We ran rev-vdW-DF2//r2SCAN+rVV10 on the etch step *OH + *OH → *O + H2O(g) (H2O forming from OH and a neighbouring OH; once the site has reacted with 2 HCl) on clean (110) face of SnO2 in the tetragonal rutile structure (1.29 nm² surface cell) (remark: not checked against measurements; sensitive to the slab's thickness; the initial surface may have a lower form) and found that its activation energy barrier is 2.14 eV and its reverse barrier height measured from the adsorbed product state is 0.69 eV.

We ran LAK on r2SCAN geometries on an O atom (bonded to 3 In and 1 Zn at 1.87 to 2.35 Å) in amorphous InZnO_x (In/Zn = 2/1) (pristine, quenched model 3) (remark: such values missed their lab check; a learned potential made the glass) and found that its ¹⁷O quadrupole coupling constant (C_Q) is 1.84 MHz.

When the dissociation of adsorbed CH3OH into adsorbed CH3O and H on CO-precovered Ir(111) (3.9 CO per nm²) (surface cell area 1.03 nm²) is calculated with harmonic transition-state theory on rev-vdW-DF2 (remark: this method missed its lab check on clean surfaces' barriers), the log10 of the forward rate constant in s⁻¹ at 200 °C is 6.7, the log10 of the forward rate constant in s⁻¹ at 300 °C is 7.7, the log10 of the forward rate constant in s⁻¹ at 400 °C is 8.4 and the log10 of the reverse rate constant in s⁻¹ at 300 °C, per site at unit coverages is 9.6.

When a C atom (in C10H14IrO4; bonded to 3 H and C; C-C 1.50 Å; one of 2 alike) of the adsorbed product of the step O-H* + Ir(acac)3 → O-Ir(acac)2* + Hacac on hydroxylated alpha-phase Al2O3 (0001) with 15.3 × 10¹⁴ bridging OH groups per cm² (areal coverage of 0.73 per square nanometer) is calculated with PBEsol ΔSCF on r2SCAN+rVV10 geometries (remark: its lab check passed, but had no case like this; the product may have lower forms), the EB(C 1s) (adsorbate-free surface E_vac = 0, calibrated to one experimental line) is 289.36 eV.

We ran r2SCAN ΔSCF on HSE06 geometries on an N atom (bonded to 3 Si at 1.76 to 1.78 Å; 2.4 Å from the defect's centre; 0.2 Å into the Si from the interface) at an O vacancy (charge 0; 0.5 Å into the amorphous Si2N2O from the interface) in a stack of Si2N2O on Si(001) (remark: atoms' shifts narrowly missed their lab check; one small model of the interface) and found that its XPS binding-energy shift of N 1s from the same atom's defect-free value is 0.17 eV.

When Al(N(CH3)2) adsorbed on Al-terminated D023-ZrAl3(110) is calculated with r2SCAN+rVV10//rev-vdW-DF2 (remark: the same calculation in rev-vdW-DF2 missed its lab check), the E_form using solid Al and CH4, NH3 and H2 gases as references is 1.07 eV.

When fluorine substituting for oxygen in amorphous indium gallium zinc oxide (In:Ga:Zn = 1:3:6) (oxygen site, original nearest neighbors: Ga 1.79 Å, Zn 1.90 Å, Zn 2.00 Å) is calculated with DD-PBE0 (remark: a learned potential made the glass; not checked against measurements; one site in one model; may include the glass's own relaxation; a lower form of another sort isn't counted), the Fermi level, counted upwards from the conduction band minimum, at which the ion takes two electrons and parts into a neutral O vacancy and a distant ion (charge +1) is -0.33 eV.

When gaseous Zr(CF3)Cl3 (name: trichloro(trifluoromethyl)zirconium) is calculated with G0W0@ωB97X-D3(BJ)//ωB97X-D3(BJ) (remark: not checked against measurements), the binding energy of occupied level 13 counted down from the HOMO, degenerate levels counted once is 37.8 eV, the binding energy of occupied level 14 counted down from the HOMO, degenerate levels counted once is 39.4 eV and the binding energy of occupied level 15 counted down from the HOMO, degenerate levels counted once is 39.8 eV.

We ran r2SCAN with semicore states on an O atom (bonded to 1 In and 2 Ga at 1.84 to 2.21 Å) in a-InGaZnO (In:Ga:Zn = 2:3:1) (pristine, quenched model 7) (remark: such values missed their lab check; a learned potential made the glass) and found that its ¹⁷O quadrupole coupling constant (C_Q) is -2.88 MHz.

We ran rev-vdW-DF2 on a parallel bilayer of GaSe-type AlSe in AbbA BccB stacking (sites labeled bottom to top, uppercase for anions and lowercase for cations) (remark: not checked against measurements) and found that its electrostatic potential of the top vacuum region relative to the bottom one is -1.6 mV, its rigid-layer shear mode frequency is 15.0 cm-1, its rigid-layer breathing mode frequency is 29.9 cm-1 and its interlayer electrostatic potential difference (top minus bottom, averaged over each layer's atoms) is -2.9 mV.

We ran r²SCAN on an O atom (bonded to 2 In and 1 Ga; 3.99 Å from the defect) at an O vacancy with one H 3.7 Å away (charge -1; as H on metal; the missing O was bonded to 1 In, 1 Ga and 2 Zn; the metals nearest to the vacant site are Ga at 1.2 Å, Ga at 1.7 Å, Ga at 2.8 Å, Zn at 3.0 Å and In at 3.3 Å) in amorphous phase of InGaZnO4 (3 K/ps quench) (remark: such values missed their lab check; a learned potential made the glass; it may ionize in a larger cell; metals trap two of the electrons, and in HSE06 such forms are almost never as stable as charge +1) and found that its ¹⁷O quadrupole coupling constant (C_Q) is 4.74 MHz and its ηQ is 0.05.

We ran r2SCAN+rVV10 on the etch step *OH + *OH → *O + H2O(g) (H2O forming from OH and a neighbouring OH; once the site has reacted with 2 HF) on bare (110) facet of RuO2 (1.18 nm² surface cell) (remark: not checked against measurements; a better way to the gas may need less; other bonds change too; r2SCAN+rVV10's magnetism here may be an artefact; the initial surface may have a lower form) and found that its effective activation energy Ea,eff (largest uphill climb from any state to a later one, desorption included) is 3.18 eV.

When the aqueous cleavage of the Si-H bond of Si(SiH3)2(OH)-H (a cluster model of silicon) by OH⁻ with N(CH3)4⁺ (3 further explicit waters, etchant at 1 mol/L, its parts already together, an alternative to the lowest path found, associative path) is calculated with ωB97M-V/SMD//B3LYP-D4 (remark: this method missed its lab check), the ΔG‡ at 25 °C (maximum rise in G from the reactants or any prior minimum) is 64.8 kJ/mol.

We ran r2SCAN ΔSCF on r2SCAN+rVV10 geometries on a surface Zn atom (bonded to 3 S, and to N of the adsorbate; level with the adsorbate-free surface's top heavy atom) beside intact adsorbed SiMe3(NMe2) on bare zinc-blende ZnS(110) (coverage 0.82 per nm²) (remark: its lab check passed, but had no case like this) and found that its XPS chemical shift of Zn 2p3/2 from the substrate component is -0.24 eV, its initial-state contribution to the Zn 2p3/2 core-level shift relative to the substrate peak is -0.51 eV and its core-hole screening contribution to the Zn 2p3/2 BE shift relative to the substrate signal is 0.27 eV.

When the aqueous cleavage of the Ge-Si bond of Ge(SiH3)(OH)2-SiH3 (a cluster model of SiGe) by HF (no further explicit waters, etchant at 1 mol/L, direct path with no adduct) is calculated with DLPNO-CCSD(T)/CBS//B3LYP-D4 plus ωB97M-V/SMD solvation (remark: this method missed its lab check; ωB97M-V's barriers for Ge and SiGe are far above those from measured etch rates), the ΔG‡ at 25 °C (maximum rise in G from the reactants or any prior minimum) is 191.4 kJ/mol and the lg(k/s⁻¹) per bond from Eyring theory at 25 °C and c(etchant) = 1 mol/L is -20.7.

When [Au(C2H4NO2)2]⁺(aq) (square planar, singlet, ligand bound by 2 amine N and 2 carboxyl O; ligand, in any protonation state: glycinate) is calculated with ωB97M-V/SMD//B3LYP-D4 with no outer waters, the WBI(Au–O_carboxyl) is 0.41 and the WBI of the Au–N bond to the ligand's amino group is 0.42.